DFT results

Calculations on AlSc$_3$N (Cmmm, orthorhombic) with r2SCAN yield a ρλ product along the least favorable axis of 51.8 ×10⁻¹⁶ Ω m².
With r2SCAN+rVV10, we obtain for platinum vanadium selenide (PtVSe₅) (Cmcm) a ρλ product along the least favorable axis of 476 ×10⁻¹⁶ Ω m².
With r2SCAN, we obtain for Pd2Au3Ga2 (C2/m) a ρλ product along the least favorable axis of 16.2 ×10⁻¹⁶ Ω m².
Calculations on Ca4Mg3Ir2 (C2/m) with r2SCAN yield a ρλ product along the least favorable axis of 32.9 ×10⁻¹⁶ Ω m².
Calculations on TaW2 (Cmcm) with r2SCAN yield a ρλ product along the least favorable axis of 13.4 ×10⁻¹⁶ Ω m².
With r2SCAN, we obtain for Au$_2$Mg$_5$ (C2/c, monoclinic) a ρλ product along the least favorable axis of 21.8 ×10⁻¹⁶ Ω m².
With r2SCAN, we obtain for Al$_3$CuGd$_3$Ge$_2$ (P$\bar{6}$2m, hexagonal) a ρλ product along the least favorable axis of 31.5 ×10⁻¹⁶ Ω m².
Calculations on NiCaBa (P2$_1$/m, monoclinic) with r2SCAN+rVV10 yield a ρλ product along the least favorable axis of 48.2 ×10⁻¹⁶ Ω m².
With r2SCAN, we obtain for AlIrLa (Pnma, orthorhombic) a ρλ product along the least favorable axis of 31.8 ×10⁻¹⁶ Ω m².
Calculations on Y$_3$CeN$_4$ (Cmmm, orthorhombic) with r2SCAN yield a ρλ product along the least favorable axis of 43.9 ×10⁻¹⁶ Ω m².
Calculations on La2ScCu (P4mm) with r2SCAN yield a ρλ product along the least favorable axis of 56.3 ×10⁻¹⁶ Ω m².
With r2SCAN, we obtain for SrMgCu2Zn2 (P-3m1) a ρλ product along the least favorable axis of 27.9 ×10⁻¹⁶ Ω m².
With r2SCAN, we obtain for Sn$_3$Pd$_{12}$Fe (P4/mmm, tetragonal) a ρλ product along the least favorable axis of 29.2 ×10⁻¹⁶ Ω m² and a charge-current spin polarization P$_j$ of 44 %.
Calculations on Zn$_3$Au$_3$Mg (R$\bar{3}$, rhombohedral) with r2SCAN yield a ρλ product along the least favorable axis of 16.7 ×10⁻¹⁶ Ω m².
Calculations on Mg$_4$Sr$_3$Ba$_2$ (P$\bar{3}$m1, trigonal) with r2SCAN yield a ρλ product along the least favorable axis of 30.8 ×10⁻¹⁶ Ω m² and a charge-current spin polarization P$_j$ of -10 %.
With r2SCAN, we obtain for Zn$_{17}$ZrMg (R3m, rhombohedral) a ρλ product along the least favorable axis of 23.9 ×10⁻¹⁶ Ω m².
Calculations on Zn$_3$RhMg$_4$ (P4/mmm, tetragonal) with r2SCAN yield a ρλ product along the least favorable axis of 12.0 ×10⁻¹⁶ Ω m².
With r2SCAN, we obtain for InPt$_2$Sr$_6$ (Immm, orthorhombic) a ρλ product along the least favorable axis of 61.0 ×10⁻¹⁶ Ω m² and a charge-current spin polarization P$_j$ of -5 %.
Calculations on BaZn2Ga (Amm2) with r2SCAN yield a ρλ product along the least favorable axis of 27.7 ×10⁻¹⁶ Ω m².
Calculations on ordered Hf$_{1.5}$Zr$_{0.5}$Rh (P4/mmm, tetragonal) with r2SCAN yield a ρλ product along the least favorable axis of 23.5 ×10⁻¹⁶ Ω m².
With r2SCAN, we obtain for Ni$_{12}$Sc$_2$Ge$_7$ (P$\bar{6}$, hexagonal) a ρλ product along the least favorable axis of 34.5 ×10⁻¹⁶ Ω m².
With r2SCAN, we obtain for Zn$_3$AuPtRhZr$_3$ (P$\bar{6}$, hexagonal) a ρλ product along the least favorable axis of 30.9 ×10⁻¹⁶ Ω m².
With r2SCAN, we obtain for Pd$_8$BaP$_4$ (I4/m, tetragonal) a ρλ product along the least favorable axis of 21.9 ×10⁻¹⁶ Ω m².
Calculations on BaAg2ScSe4 (I222) with r2SCAN+rVV10 yield a ρλ product along the least favorable axis of 61.8 ×10⁻¹⁶ Ω m².
Calculations on MgPdSi (P21/c) with r2SCAN yield a ρλ product along the least favorable axis of 23.9 ×10⁻¹⁶ Ω m².
With r2SCAN, we obtain for AlTi$_6$Ge$_3$ (Cmcm, orthorhombic) a ρλ product along the least favorable axis of 25.0 ×10⁻¹⁶ Ω m².
With r2SCAN, we obtain for Sr2Ca3Zn2 (C2/m) a ρλ product along the least favorable axis of 53.5 ×10⁻¹⁶ Ω m² and a charge-current spin polarization P$_j$ of -6 %.
With r2SCAN, we obtain for Ga$_3$Au$_3$Ca (P2$_1$/m, monoclinic) a ρλ product along the least favorable axis of 29.4 ×10⁻¹⁶ Ω m².
Calculations on AlFeHf$_2$ (P4/mmm, tetragonal) with r2SCAN yield a ρλ product along the least favorable axis of 35.1 ×10⁻¹⁶ Ω m².
With r2SCAN, we obtain for Rh$_4$Ca$_2$Ge$_3$Sb (P$\bar{4}$m2, tetragonal) a ρλ product along the least favorable axis of 40.3 ×10⁻¹⁶ Ω m².
Calculations on In$_4$Au$_2$YCa (Amm2, orthorhombic) with r2SCAN yield a ρλ product along the least favorable axis of 34.2 ×10⁻¹⁶ Ω m².
With r2SCAN, we obtain for Pt$_2$Ni$_6$V (C2/m, monoclinic) a ρλ product along the least favorable axis of 13.2 ×10⁻¹⁶ Ω m² and a charge-current spin polarization P$_j$ of 13 %.